First-principles data

With RPBE, we obtain for hcp zinc a bulk modulus B0 of 55 GPa. As measured, it has a bulk modulus of 60 GPa.